{"compound": "Fe₃Sn", "space_group": "Pm3̄m", "system": "(1 1 1) surface, 8.6 Å film", "method": "DFT (r2SCAN)", "surface energy [J/m²]": 1.34}
{"compound": "HfNi₂Si₂", "space_group": "I4/mmm", "system": "Pd substituting for Si, 25% Pd", "method": "LAK", "density of states within about 0.4 eV of the Fermi level [states/eV per atom]": 0.681}
{"compound": "Cd₂HgSSe₂", "space_group": "Cmc2₁", "system": "(0 1 0) surface, 11.0 Å film", "method": "TASK", "calculated band gap [eV]": 1.91}
{"compound": "InAl₃P₂Sb₂", "space_group": "P3m1", "system": "(112̄0) surface, 6.3 Å film", "method": "HISS+SOC", "electron affinity [eV]": 4.29}
{"compound": "Ag2AlBO4", "space_group": "I-4", "system": "(100) surface, 9.6 Å film", "method": "optPBE-vdW", "electron affinity [eV]": 4.58}
{"compound": "Ba₃Y₂O₆", "space_group": "I4/mmm", "system": "(1 0 1) surface, 8.5 Å film", "method": "hybrid DFT (HSE06)", "calculated band gap [eV]": 3.78}
{"compound": "Ir2Al8Ge", "space_group": "C2/m", "system": "(010) surface, 7.1 Å film", "method": "DFT (PBEsol)", "density of states within about 0.2 eV of the Fermi level [states/eV per atom]": 0.386}
{"compound": "YNi2CuGa4", "space_group": "R-3m", "system": "(10-10) surface, 4.7 Å film", "method": "DFT (PBEsol)", "remark": "doubtful: the cells may differ in a second way, such as a distortion that only some of them made, so their differences needn't come from the stated change", "work function [eV]": 3.83}
{"compound": "indium monotelluride", "space_group": "R3̄m", "method": "optB86b-vdW", "remark": "doubtful: the gap is so narrow that the bands may be inverted", "hole mass (harmonic mean over directions) [m_e]": 0.082, "lab value": "InTe (tetragonal, I4/mcm): hole mass = 0.26 m_e"}
{"compound": "YbGa", "space_group": "Pm3̄m", "system": "(1 1 0) surface, 12.4 Å film", "method": "DFT (r2SCAN)", "remark": "doubtful: two programs disagree under PBEsol", "surface energy [J/m²]": 0.88}
{"compound": "Ti2AgAl3", "space_group": "P3m1", "method": "DFT (PBEsol)", "elastic constant C33 [GPa]": 232.8, "elastic constant C44 [GPa]": 35.70, "Poisson's ratio (Hill average)": 0.343, "longitudinal speed of sound in a polycrystal [km/s]": 5.668, "transverse speed of sound in a polycrystal [km/s]": 2.773, "elastic Debye temperature [K]": 364.7}
{"compound": "LuSi₂NbO₈", "space_group": "I4̄", "system": "neutral Si monovacancy (site 2 of 2), 48-atom cell, from the pure elements", "method": "hybrid DFT (HSE06)", "remark": "doubtful: it includes the strain energy of another functional's geometry", "formation energy [eV]": 14.17}
{"compound": "CaMg₅Se₆", "space_group": "C2/m", "system": "(0 1 0) surface, 11.7 Å film", "method": "DFT (PBEsol)", "electron affinity [eV]": 4.09}
{"compound": "Ca2RhF8", "space_group": "C2/m", "system": "(100) surface, 9.0 Å film", "method": "DFT (PBEsol)", "work function [eV]": 5.59}
{"compound": "ScHfIrPd", "space_group": "F-43m", "system": "neutral Hf-on-Ir antisite, 32-atom cell", "method": "rev-vdW-DF2", "density of states within about 0.4 eV of the Fermi level [states/eV per atom]": 0.788}
{"compound": "beta-germanium(IV) nitride", "space_group": "P6₃/m", "system": "Mg substituting for Ge, 1 in 12", "method": "DFT-LDA", "remark": "doubtful: the moment doesn't fit the electron count, so bands are partly filled on this k-mesh", "calculated widest gap near the Fermi level [eV]": 1.812, "calculated gap between filled and empty levels [eV]": 0.000}